DFT results

| Compound | Space group | Case | Functional | Remark | Result |
|---|---|---|---|---|---|
| a free-standing (100) film of 8 cation layers cut from rock salt (Fm-3m) MgO | - | 2×2 cell, with 1 × (O replaced by 2 Cl) on each face per 35 Å² cell | r2SCAN+rVV10 | not checked against measurements | ECN of cation layer 1 from each surface, averaged over the two sides 5.0; ECN of cation layer 2 from each surface, averaged over the two sides 5.6; ECN of cation layer 3 from each surface, averaged over the two sides 6.0; ECN of cation layer 4 from each surface, averaged over the two sides 6.0 |
| N-doped 180° (100) domain wall (N on the O site) in the polar orthorhombic Pca2_1 phase of ZrO₂ | - | with the tetragonal pattern reversed and the polar layers in register, charge -1, defect at (0.25, 0.75, 0.25) of the non-polar parent's cell, 3-fold O site, one defect per 51 Å² of wall, wall moving with oxygen crossing the cation plane | LDA on r2SCAN+rVV10 geometries | not checked against measurements | activation energy for motion of an equal area of pristine domain wall 0.103 eV |
| bare C54 TiSi₂(001) surface | - | tricarbonyl(trimethylenemethane)ruthenium adsorbed on a full inhibitor layer of acetic acid (bound by AcOH → C2H3O2* + H*; 3.2 per nm²), less one molecule per cell,, A = 1.57 nm² per cell | transition-state theory on r2SCAN+rVV10 | not checked against measurements; the slab has a lower form; with estimated vibrations | log10[k_des,mol (s⁻¹)] at 150 °C 12.1 |
| low-density amorphous InGaZnO₄ (5.24 g/cm³) | - | Ga atom (neighbours O at 1.90, 1.92, 2.04 and 2.05 Å; H at 1.55 Å; nearest metal In at 2.93 Å; 1.55 Å from the defect) at interstitial H (charge -1; as H on metal; nearest metals Ga at 1.5 Å, Zn at 2.7 Å, Ga at 2.8 Å, Ga at 3.0 Å and In at 3.0 Å) | r2SCAN | such values missed their lab check; a learned potential made the glass; usually not the lowest form at this charge | ⁷¹Ga QCC (C_Q) -39.0 MHz; ηQ 0.37 |
| wurtzite Al0.67Sc0.33N with Ca on 2.08% of the cation sites and Hf on 2.08% of the cation sites | - | stress-free, one quasi-random Al30Sc16HfCaN48 cell | PBEsol | the same calculation in r2SCAN+rVV10 missed its lab check | squared thickness-mode coupling factor k_t² 25.6 % |
| wurtzite zinc(II) oxide | - | Y replacing Zn, charge state +1 | HSE06 | - | Y–O distance to the 3 nearest O neighbors 2.11 Å; Y–O bond-stretching force constant (3 nearest O neighbours) 10.8 eV/Å²; distance between Y and its 4th closest O neighbour 2.15 Å; Y–O stretching force constant for the 4th nearest O atom 9.0 eV/Å² |
| saddle point of the gas-phase WF₆ + CH₃CH(CH₃)OH → W(CH₃CH(CH₃)O)F₅ + HF protolysis step | - | singlet reaction channel | ωB97X-D3(BJ) | - | imaginary frequency magnitude 358 cm⁻¹; sum of Hirshfeld atomic charges Σq over the fragment from reactant 1 -0.15 e |
| first intermediate in the aqueous cleavage of the Si-O bond of Si(OH)2-O in the ring Si(OH)2O(SiH2O)4 (a cluster model of SiO2) by water | - | 3 further explicit waters, in pure water, associative path; at this point: adduct | B3LYP-D4/C-PCM | - | d(Si–O) for the bond to the leaving group 1.733 Å |
| carbon | Fd3̄m, no. 227 | H interstitial adjacent to interstitial C, most stable geometry for each charge state | HSE06 | - | CTL (0/-1) referenced to the valence band edge, cell volume changed hydrostatically by -1.5% 4.248 eV; CTL (0/-1) referenced to the valence band edge, cell volume changed hydrostatically by +1.5% 4.225 eV; (0/-1) transition level above the valence band maximum under -2% biaxial (001) in-plane strain, for the lowest-energy orientation 3.994 eV; (0/-1) transition level above the valence band maximum under +2% biaxial (001) in-plane strain, for the lowest-energy orientation 3.897 eV; CTL (0/-1) from the valence band edge at -1% strain, [110] uniaxial loading, most favourable orientation 4.147 eV; CTL (0/-1) from the valence band edge at +1% strain, [110] uniaxial loading, most favourable orientation 4.151 eV |
| planar-constrained hexagonal h-AlN with 27.1% of the cations replaced by Sc | - | film constrained in plane to the (0001) net of the wurtzite phase, equibiaxial strain +1%, alloy modeled by one Al₃₅Sc₁₃N₄₈ SQS | LDA | not checked against measurements | energy relative to the wurtzite film 160.3 meV per formula unit |
| RuF2 adsorbed on Ru(0001) | - | - | optB88-vdW//rev-vdW-DF2 | the same calculation in rev-vdW-DF2 missed its lab check | formation energy relative to Ru(s), HF(g) and H₂(g) 0.07 eV |
| a-InGaZnO (In:Ga:Zn = 4:1:1) | - | O atom (neighbours Zn at 2.05 Å (which has 6 O), In at 2.11 Å (5 O), In at 2.15 Å (5 O), In at 2.25 Å (6 O)), quenched structure 1, no defects, broadening of 1 eV, energy axis shifted so the ZnO peak matches experiment | LAK with a full core hole on r2SCAN geometries | not checked against measurements; a learned potential made the glass | O K-edge absorption cross section at the 1st of 2 peaks 1.01 Mb; O K-edge XANES peak height (absolute cross section, 2nd of 2 peaks) 0.75 Mb |